Calculated properties

Within r²SCAN, PtNbSi [P-62m] is found to have a field gradient Vzz (Nb) of -6.16 ×10²¹ V/m², a field gradient's asymmetry (Nb) of 0.32, a quadrupole coupling size (Nb) of 47.7 MHz and a highest NQR line (Nb) of 7.88 MHz. Within r²SCAN, AuAgTiZr [P4mm] is found to have a field gradient Vzz (Zr) of 3.82 ×10²¹ V/m², a field gradient's asymmetry (Zr) of 0.00, a quadrupole coupling size (Zr) of 16.3 MHz, a highest NQR line (Zr) of 4.88 MHz, a field gradient Vzz (Ti) of 1.74 ×10²¹ V/m² and a field gradient's asymmetry (Ti) of 0.00. Ga2InAg4 [Cmmm] was studied in r²SCAN, where its field gradient Vzz (In) equals 16.2 ×10²¹ V/m², its field gradient's asymmetry (In) equals 0.06, its quadrupole coupling size (In) equals 302 MHz, its highest NQR line (In) equals 50.3 MHz, its field gradient Vzz (Ga) equals -7.51 ×10²¹ V/m² and its field gradient's asymmetry (Ga) equals 0.42. CuNaK4O2S [P4/mmm] was studied in r²SCAN+rVV10, where its field gradient Vzz (K) equals -5.35 ×10²¹ V/m², its field gradient's asymmetry (K) equals 0.31, its quadrupole coupling size (K) equals 7.81 MHz, its highest NQR line (K) equals 3.97 MHz, its field gradient Vzz (Na) equals -4.32 ×10²¹ V/m² and its field gradient's asymmetry (Na) equals 0.00. Within r²SCAN, ZnIrY2 [Amm2] is found to have a field gradient Vzz (Zn) of 5.70 ×10²¹ V/m², a field gradient's asymmetry (Zn) of 0.63, a quadrupole coupling size (Zn) of 16.8 MHz and a highest NQR line (Zn) of 4.73 MHz. Sn2AlAu2 [Cmc21] was studied in r²SCAN, where its field gradient Vzz (Al) equals -3.47 ×10²¹ V/m², its field gradient's asymmetry (Al) equals 0.37, its quadrupole coupling size (Al) equals 12.3 MHz and its highest NQR line (Al) equals 3.60 MHz. Within r²SCAN, GaIr2SrGe [P4/nmm] is found to have a field gradient Vzz (Sr) of 1.52 ×10²¹ V/m², a field gradient's asymmetry (Sr) of 0.00, a quadrupole coupling size (Sr) of 11.2 MHz, a highest NQR line (Sr) of 1.87 MHz, a field gradient Vzz (Ga) of -1.24 ×10²¹ V/m² and a field gradient's asymmetry (Ga) of 0.00. AlHgCl5 [P-1] was studied in r²SCAN+rVV10, where its field gradient Vzz (Al) equals -1.26 ×10²¹ V/m², its field gradient's asymmetry (Al) equals 0.87, its quadrupole coupling size (Al) equals 4.45 MHz and its highest NQR line (Al) equals 1.20 MHz. Within r²SCAN, beta-aluminum trihydride is found to have a field gradient Vzz (Al) of 0.065 ×10²¹ V/m², a field gradient's asymmetry (Al) of 0.00, a quadrupole coupling size (Al) of 0.231 MHz, a highest NQR line (Al) of 0.069 MHz, a field gradient Vzz (H) of 1.28 ×10²¹ V/m² and a field gradient's asymmetry (H) of 0.19. Within r²SCAN, Cs3SeO4F [I4/mcm] is found to have a field gradient Vzz (F) of 0.48 ×10²¹ V/m² and a field gradient's asymmetry (F) of 0.00. ordered In0.0625Ga0.875Al0.0625 [Amm2] was studied in r²SCAN, where its field gradient Vzz (In) equals 4.88 ×10²¹ V/m², its field gradient's asymmetry (In) equals 0.28, its quadrupole coupling size (In) equals 91.1 MHz, its highest NQR line (In) equals 15.1 MHz, its field gradient Vzz (Al) equals 0.55 ×10²¹ V/m² and its field gradient's asymmetry (Al) equals 0.27. Within r²SCAN+rVV10, CaSbS2I [C2/m] is found to have a field gradient Vzz (Sb) of -23.3 ×10²¹ V/m², a field gradient's asymmetry (Sb) of 0.07, a quadrupole coupling size (Sb) of 306 MHz, a highest NQR line (Sb) of 91.7 MHz, a field gradient Vzz (I) of 12.6 ×10²¹ V/m² and a field gradient's asymmetry (I) of 0.25. Within r²SCAN, GaIrTi4 [C2/m] is found to have a field gradient Vzz (Ga) of -4.43 ×10²¹ V/m², a field gradient's asymmetry (Ga) of 0.69, a quadrupole coupling size (Ga) of 18.3 MHz and a highest NQR line (Ga) of 9.84 MHz. Within r²SCAN+rVV10, OsRbOCl4 [C2/m] is found to have a field gradient Vzz (Rb) of 3.55 ×10²¹ V/m², a field gradient's asymmetry (Rb) of 0.90, a quadrupole coupling size (Rb) of 11.5 MHz, a highest NQR line (Rb) of 6.46 MHz, a field gradient Vzz (O) of 5.50 ×10²¹ V/m² and a field gradient's asymmetry (O) of 0.14. Within r²SCAN, Au2Mg5Ge [Pbam] is found to have a field gradient Vzz (Ge) of 10.4 ×10²¹ V/m², a field gradient's asymmetry (Ge) of 0.42, a quadrupole coupling size (Ge) of 49.3 MHz and a highest NQR line (Ge) of 8.09 MHz. Sn2SrCs3Br9 [P-3m1] was studied in r²SCAN+rVV10, where its field gradient Vzz (Sr) equals -0.051 ×10²¹ V/m², its field gradient's asymmetry (Sr) equals 0.00, its quadrupole coupling size (Sr) equals 0.377 MHz, its highest NQR line (Sr) equals 0.063 MHz, its field gradient Vzz (Sn) equals 0.192 ×10²¹ V/m² and its field gradient's asymmetry (Sn) equals 0.00. Within r²SCAN, Rh4La2Ge3Si [P-4m2] is found to have a field gradient Vzz (La) of 2.56 ×10²¹ V/m², a field gradient's asymmetry (La) of 0.39, a quadrupole coupling size (La) of 12.8 MHz, a highest NQR line (La) of 2.69 MHz, a field gradient Vzz (Si) of -2.84 ×10²¹ V/m² and a field gradient's asymmetry (Si) of 0.00. Within r²SCAN+rVV10, UPb2Na2Se6 [C2/m] is found to have a field gradient Vzz (Na) of 0.189 ×10²¹ V/m², a field gradient's asymmetry (Na) of 0.74, a quadrupole coupling size (Na) of 0.474 MHz, a highest NQR line (Na) of 0.258 MHz, a field gradient Vzz (Pb) of 6.66 ×10²¹ V/m² and a field gradient's asymmetry (Pb) of 0.34. Ag2Pd2Sr5 [Cmce] was studied in r²SCAN, where its field gradient Vzz (Pd) equals -6.26 ×10²¹ V/m², its field gradient's asymmetry (Pd) equals 0.27, its quadrupole coupling size (Pd) equals 99.9 MHz, its highest NQR line (Pd) equals 29.6 MHz, its field gradient Vzz (Ag) equals 1.35 ×10²¹ V/m² and its field gradient's asymmetry (Ag) equals 0.78. Within r²SCAN+rVV10, C10H10Cl2CuN2 [P21/c] is found to have a field gradient Vzz (N) of -5.57 ×10²¹ V/m², a field gradient's asymmetry (N) of 0.17, a quadrupole coupling size (N) of 2.75 MHz, a highest NQR line (N) of 2.18 MHz, a field gradient Vzz (Cu) of -9.68 ×10²¹ V/m² and a field gradient's asymmetry (Cu) of 0.10. Within r²SCAN+rVV10, AlAgP2S6 [C2] is found to have a field gradient Vzz (Ag) of -2.34 ×10²¹ V/m², a field gradient's asymmetry (Ag) of 0.23, a field gradient Vzz (Al) of -0.60 ×10²¹ V/m², a field gradient's asymmetry (Al) of 0.13, a quadrupole coupling size (Al) of 2.14 MHz and a highest NQR line (Al) of 0.640 MHz. Within r²SCAN, Pa2BaRb2O7 [I4/mmm] is found to have a field gradient Vzz (Rb) of -1.41 ×10²¹ V/m², a field gradient's asymmetry (Rb) of 0.00, a quadrupole coupling size (Rb) of 4.56 MHz, a highest NQR line (Rb) of 2.28 MHz, a field gradient Vzz (Ba) of -0.95 ×10²¹ V/m² and a field gradient's asymmetry (Ba) of 0.00. Within r²SCAN, Sr2Zn3(PO4)2(TeO3)2 [P21/c] is found to have a field gradient Vzz (Sr) of 1.10 ×10²¹ V/m², a field gradient's asymmetry (Sr) of 0.79, a quadrupole coupling size (Sr) of 8.15 MHz, a highest NQR line (Sr) of 1.29 MHz, a field gradient Vzz (P) of -1.54 ×10²¹ V/m² and a field gradient's asymmetry (P) of 0.98. Within r²SCAN, FeSc3Si3 [Pnma] is found to have a field gradient Vzz (Fe) of 2.74 ×10²¹ V/m² and a field gradient's asymmetry (Fe) of 0.84.